| crystal | symmetry | functional | result |
|---|---|---|---|
| Fe2TiCl8 | C2/m | r2SCAN+U+rVV10 shifted to the HSE06 gap | refractive index at 589 nm 1.43; direct absorption at 589 nm 8.5 per μm |
| monoclinic RbAgMnCl5 | C2/c, #15 | r2SCAN+U+rVV10 shifted to the HSE06 gap | refractive index at 589 nm 1.23 |
| monoclinic Rb2N2F | C2/m, #12 | r2SCAN shifted to the HSE06 gap | refractive index at 589 nm 1.98 |
| monoclinic Na2Mn2Br7 | C2/m, #12 | r2SCAN+U+rVV10 shifted to the HSE06 gap | refractive index at 589 nm 1.43 |